Calculations on rhombohedral Ni<sub>3</sub>Sn<sub>2</sub>As<sub>2</sub> (space group R-3m, no. 166) with DFT (r2SCAN) yield an average Ni Bader charge of -0.13 e, an average Sn Bader charge of 0.63 e and an average As Bader charge of -0.44 e.

Calculations on monoclinic K<sub>6</sub>H<sub>2</sub>I<sub>3</sub>Br (space group C2/m, no. 12) with r2SCAN+rVV10 yield an average K Bader charge of 0.82 e, an average H Bader charge of -0.80 e, an average I Bader charge of -0.82 e and an average Br Bader charge of -0.84 e.

With DFT (r2SCAN), we obtain for orthorhombic Ni<sub>2</sub>HfGe (space group Cmcm, no. 63) an average Ni Bader charge of -0.58 e, an average Hf Bader charge of 1.70 e and an average Ge Bader charge of -0.53 e.

Calculations on monoclinic Ca<sub>3</sub>Au<sub>7</sub>Ge<sub>4</sub> (space group C2/m, no. 12) with DFT (r2SCAN) yield an average Ca Bader charge of 1.45 e, an average Au Bader charge of -0.67 e and an average Ge Bader charge of 0.08 e.

With r2SCAN+U, we obtain for K2CoWO2(PO4)2 (space group P4_12_12) an average K Bader charge of 0.89 e, an average Co Bader charge of 1.50 e, an average W Bader charge of 3.21 e, an average P Bader charge of 3.88 e and an average O Bader charge of -1.42 e.

With DFT (r2SCAN), we obtain for Sc6Sn2C (space group Fm-3m) an average Sc Bader charge of 1.27 e, an average Sn Bader charge of -2.37 e and an average C Bader charge of -2.42 e.

Calculations on tetragonal Tl<sub>2</sub>BeSiTe<sub>4</sub> (space group I-42m, no. 121) with r2SCAN+rVV10 yield an average Tl Bader charge of 0.48 e, an average Be Bader charge of 1.54 e, an average Si Bader charge of 0.87 e and an average Te Bader charge of -0.84 e.

Calculations on tetragonal Zn<sub>2</sub>GaTe<sub>4</sub> (space group I-42m, no. 121) with r2SCAN+rVV10 yield an average Zn Bader charge of 0.53 e, an average Ga Bader charge of 0.66 e and an average Te Bader charge of -0.43 e.

Calculations on monoclinic In<sub>2</sub>GeSe<sub>4</sub> (space group C2/m, no. 12) with r2SCAN+rVV10 yield an average In Bader charge of 1.21 e, an average Ge Bader charge of 0.78 e and an average Se Bader charge of -0.80 e.

With DFT (r2SCAN), we obtain for tetragonal ScNbGe (space group P4/nmm, no. 129) an average Sc Bader charge of 1.50 e, an average Nb Bader charge of 0.37 e and an average Ge Bader charge of -1.88 e.

With DFT (r2SCAN), we obtain for tetragonal Fe<sub>3</sub>Rh<sub>4</sub>Ga (space group P4/mmm, no. 123) an average Fe Bader charge of 0.69 e, an average Rh Bader charge of -0.66 e and an average Ga Bader charge of 0.55 e.

With r2SCAN+rVV10, we obtain for BaRhBi2 (space group Cmcm) an average Ba Bader charge of 1.27 e, an average Rh Bader charge of -0.73 e and an average Bi Bader charge of -0.27 e.

Calculations on orthorhombic HfRhGa<sub>4</sub> (space group Cmcm, no. 63) with DFT (r2SCAN) yield an average Hf Bader charge of 1.57 e, an average Rh Bader charge of -1.23 e and an average Ga Bader charge of -0.08 e.

Calculations on orthorhombic CsYbGaTe<sub>3</sub> (space group Cmcm, no. 63) with r2SCAN+rVV10 yield an average Cs Bader charge of 0.78 e, an average Yb Bader charge of 1.52 e, an average Ga Bader charge of 0.59 e and an average Te Bader charge of -0.97 e.

With DFT (r2SCAN), we obtain for monoclinic Mo<sub>2</sub>FeNi<sub>6</sub> (space group C2/m, no. 12) an average Mo Bader charge of 0.62 e, an average Fe Bader charge of 0.15 e and an average Ni Bader charge of -0.23 e.

With r2SCAN+rVV10, we obtain for orthorhombic Ba<sub>3</sub>As<sub>4</sub>P (space group Pnma, no. 62) an average Ba Bader charge of 1.31 e, an average As Bader charge of -0.91 e and an average P Bader charge of -0.27 e.

With DFT (r2SCAN), we obtain for trigonal KP<sub>3</sub>O<sub>8</sub> (space group P-3, no. 147) an average K Bader charge of 0.91 e, an average P Bader charge of 3.89 e and an average O Bader charge of -1.57 e.

With DFT (r2SCAN), we obtain for MnPd3Ga (space group C2/c) an average Mn Bader charge of 0.92 e, an average Pd Bader charge of -0.49 e and an average Ga Bader charge of 0.54 e.

Calculations on orthorhombic Ba<sub>2</sub>InAlTe<sub>5</sub> (space group Cmc2<sub>1</sub>, no. 36) with r2SCAN+rVV10 yield an average Ba Bader charge of 1.40 e, an average In Bader charge of 0.91 e, an average Al Bader charge of 1.97 e and an average Te Bader charge of -1.14 e.

Calculations on monoclinic BaSr<sub>6</sub>Au<sub>3</sub> (space group P2<sub>1</sub>/m, no. 11) with DFT (r2SCAN) yield an average Ba Bader charge of 0.54 e, an average Sr Bader charge of 1.01 e and an average Au Bader charge of -2.19 e.

With DFT (r2SCAN), we obtain for orthorhombic VRuP (space group Pnma, no. 62) an average V Bader charge of 1.19 e, an average Ru Bader charge of -0.44 e and an average P Bader charge of -0.76 e.

Calculations on Ca2TeO5 (space group C2/c) with DFT (r2SCAN) yield an average Ca Bader charge of 1.62 e, an average Te Bader charge of 3.44 e and an average O Bader charge of -1.33 e.

With r2SCAN+rVV10, we obtain for monoclinic PtGeS<sub>4</sub> (space group P2/m, no. 10) an average Pt Bader charge of 0.55 e, an average Ge Bader charge of 1.40 e and an average S Bader charge of -0.49 e.

With DFT (r2SCAN), we obtain for tetragonal Sc<sub>5</sub>IrAu<sub>4</sub> (space group P4/mmm, no. 123) an average Sc Bader charge of 1.66 e, an average Ir Bader charge of -1.86 e and an average Au Bader charge of -1.61 e.

Calculations on LaNi4Ga6 (space group P-6m2) with DFT (r2SCAN) yield an average La Bader charge of 1.50 e, an average Ni Bader charge of -0.56 e and an average Ga Bader charge of 0.12 e.

With DFT (r2SCAN), we obtain for tetragonal Rb<sub>2</sub>NbOF<sub>5</sub> (space group I4mm, no. 107) an average Rb Bader charge of 0.92 e, an average Nb Bader charge of 2.97 e, an average O Bader charge of -1.08 e and an average F Bader charge of -0.75 e.

Calculations on triclinic C<sub>15</sub>H<sub>15</sub>N<sub>3</sub>O<sub>5</sub>Zn (space group P-1, no. 2) with r2SCAN+rVV10 yield an average N Bader charge of -1.34 e, an average H Bader charge of 0.11 e, an average Zn Bader charge of 1.37 e, an average C Bader charge of 0.49 e and an average O Bader charge of -1.27 e.

Calculations on orthorhombic Ti<sub>2</sub>IrPt (space group Cmmm, no. 65) with DFT (r2SCAN) yield an average Ti Bader charge of 1.47 e, an average Ir Bader charge of -1.50 e and an average Pt Bader charge of -1.44 e.

With DFT (r2SCAN), we obtain for monoclinic Pd<sub>3</sub>Pt<sub>4</sub>Zn<sub>2</sub> (space group C2/m, no. 12) an average Pd Bader charge of -0.10 e, an average Pt Bader charge of -0.23 e and an average Zn Bader charge of 0.61 e.

With r2SCAN+rVV10, we obtain for hexagonal Zr<sub>2</sub>I<sub>3</sub>Br<sub>3</sub> (space group P-62m, no. 189) an average Zr Bader charge of 1.77 e, an average I Bader charge of -0.57 e and an average Br Bader charge of -0.61 e.

Calculations on trigonal NaCaCeCl<sub>6</sub> (space group P-31c, no. 163) with r2SCAN+U yield an average Na Bader charge of 0.90 e, an average Ca Bader charge of 1.60 e, an average Ce Bader charge of 2.10 e and an average Cl Bader charge of -0.77 e.

Calculations on Pt5B2 (space group C2/c) with DFT (r2SCAN) yield an average Pt Bader charge of -0.19 e and an average B Bader charge of 0.47 e.